Computed values

OFR2 run on B19 MoPt, +0.5% axial strain in the [001] direction finished: density of states within about 0.2 eV of the Fermi level = 0.702 states/eV per atom, mean Fermi velocity = 3.822 10⁵ m/s, energy relative to the unstrained cell = 0.400 meV/atom, uniaxial stress, positive in tension = 2.075 GPa
optB88-vdW run on W-Co-Al compound WCoAl5 (P4/mmm) finished: density of states within about 0.2 eV of the Fermi level = 0.625 states/eV per atom
r2SCAN+SOC run on SrMgLa2 (Pmm2) finished: density of states within about 0.2 eV of the Fermi level = 1.127 states/eV per atom, mean Fermi velocity = 2.745 10⁵ m/s
TASK run on SnIn2GeN4 (I-42m) finished: density of states within about 0.2 eV of the Fermi level = 0.068 states/eV per atom
DFT (PBEsol) run on Sc-Au-In compound ScAu4In (Cmmm), using the YAu4In cell parameters finished: density of states within about 0.2 eV of the Fermi level = 0.358 states/eV per atom, Drude plasma energy (mean over directions) = 4.833 eV, resistivity times mean free path, ρλ (mean over directions) = 15.23 10⁻¹⁶ Ω m²
DFT (r2SCAN) run on SrIn5 (P6/mmm), +2.25% shear strain between [11-20] and [0001] finished: density of states within about 0.2 eV of the Fermi level = 0.469 states/eV per atom, energy relative to the unstrained cell = 0.826 meV/atom, shear stress = 0.414 GPa
hybrid DFT (HSE06) run on Mg2ZrN2 (P-3m1) finished: density of states within about 0.2 eV of the Fermi level = 0.202 states/eV per atom
SG4 run on BaCdIn3 (I-4m2) finished: density of states within about 0.2 eV of the Fermi level = 0.343 states/eV per atom
DFT (LDA) run on gold magnesium gallium oxide AuMg2GaO4 (I-42m), using the AgMg2GaO4 cell parameters finished: density of states within about 0.2 eV of the Fermi level = 0.145 states/eV per atom
DFT (LDA) run on Ta-Ir compound TaIr5 (Cmmm), (001) biaxial strain, ε = +1.5% finished: density of states within about 0.2 eV of the Fermi level = 0.654 states/eV per atom
DFT (PBEsol) run on Mo-Cu compound MoCu (P63/mmc) finished: density of states within about 0.2 eV of the Fermi level = 1.204 states/eV per atom, mean Fermi velocity = 2.596 10⁵ m/s, Drude plasma energy (mean over directions) = 4.547 eV, Drude plasma energy (in the basal plane) = 4.475 eV, Drude plasma energy (along c) = 4.687 eV, resistivity times mean free path, ρλ (mean over directions) = 7.886 10⁻¹⁶ Ω m²
BEEF-vdW run on Nb3Se2Te4 (P3m1) finished: density of states within about 0.2 eV of the Fermi level = 1.114 states/eV per atom
DFT (LDA) run on AlNiF6 (R-3) finished: density of states within about 0.2 eV of the Fermi level = 0.659 states/eV per atom, spin polarisation near the Fermi level = 96.87 %, largest spin moment on one atom = 0.756 μB
optB88-vdW run on Pd3SnSe5 (R3) finished: density of states within about 0.2 eV of the Fermi level = 0.390 states/eV per atom
DFT (r2SCAN) run on VRuFe4 (F-43m) (remark: doubtful) finished: density of states within about 0.2 eV of the Fermi level = 1.122 states/eV per atom, spin polarisation near the Fermi level = -70.73 %, largest spin moment on one atom = 2.759 μB
hybrid DFT (HSE06) run on HfZrS2Te2 (P-3m1), (0001) biaxial strain, ε = +1% finished: density of states within about 0.2 eV of the Fermi level = 0.229 states/eV per atom
r2SCAN-L run on Sc-Ir-Ga compound ScIrGa2 (Cmcm) finished: density of states within about 0.2 eV of the Fermi level = 0.594 states/eV per atom
LDA (VWN) run on Sc-Ru-Ir compound Sc2RuIr (P4/mmm) finished: density of states within about 0.2 eV of the Fermi level = 0.442 states/eV per atom, mean Fermi velocity = 6.156 10⁵ m/s
HSE12s run on hafnium zirconium tantalum germanide HfZrTa2Ge2 (I4mm) finished: density of states within about 0.2 eV of the Fermi level = 0.341 states/eV per atom
DFT (PBEsol) run on α-VIr (Cmmm), -2.4% uniaxial strain along [010] finished: density of states within about 0.2 eV of the Fermi level = 0.688 states/eV per atom, mean Fermi velocity = 2.896 10⁵ m/s, energy relative to the unstrained cell = 6.974 meV/atom, uniaxial stress, positive in tension = -6.883 GPa
DFT (LDA) run on Ti-In compound Ti5In (P-62m), (0001) biaxial strain, ε = +0.5% finished: density of states within about 0.2 eV of the Fermi level = 1.001 states/eV per atom
hybrid DFT (HSE06) run on Hf-Ti-Sn compound HfTiSn (I4mm) finished: density of states within about 0.2 eV of the Fermi level = 0.520 states/eV per atom, mean Fermi velocity = 2.681 10⁵ m/s
LAK run on W-Cu compound W4Cu3 (P6/mmm), using the Nb4Cu3 cell parameters finished: density of states within about 0.2 eV of the Fermi level = 0.814 states/eV per atom
DFT (PBEsol) run on Sc3As2S (Immm), P = 10 GPa finished: density of states within about 0.2 eV of the Fermi level = 0.269 states/eV per atom
DFT (LDA) run on Rh-Cu-Ga compound RhCuGa2 (I-4m2) finished: density of states within about 0.2 eV of the Fermi level = 0.238 states/eV per atom, mean Fermi velocity = 7.989 10⁵ m/s
BEEF-vdW run on Mo-In-Sn compound Mo2InSn3 (Fmm2) finished: density of states within about 0.2 eV of the Fermi level = 0.660 states/eV per atom
TASK run on La-Y-Cd compound LaY2Cd (P4/mmm), using the LaY2In cell parameters finished: density of states within about 0.2 eV of the Fermi level = 1.037 states/eV per atom, mean Fermi velocity = 3.282 10⁵ m/s
DFT (r2SCAN) run on InAl4P3N2 (R3m) finished: density of states within about 0.2 eV of the Fermi level = 0.052 states/eV per atom
hybrid DFT (HSE06) run on PbZn4Te3Se2 (C2/m) finished: density of states within about 0.2 eV of the Fermi level = 0.042 states/eV per atom
HSEsol run on Pt-Ni compound PtNi5 (P-6m2), (0001) biaxial strain, ε = -0.75% finished: density of states within about 0.2 eV of the Fermi level = 0.323 states/eV per atom, spin polarisation near the Fermi level = -30.91 %, largest spin moment on one atom = 1.112 μB
rev-vdW-DF2 run on La2Rh4NiPdB2 (I4/mmm), +3% axial strain in the [001] direction finished: density of states within about 0.2 eV of the Fermi level = 0.212 states/eV per atom
BEEF-vdW run on ordered Ta0.5Nb0.5Pt (C2/m), +2.4% biaxial strain parallel to (001), zero out-of-plane strain finished: density of states within about 0.2 eV of the Fermi level = 0.949 states/eV per atom, energy relative to the unstrained cell = 29.27 meV/atom, mean in-plane stress, positive in tension = 11.15 GPa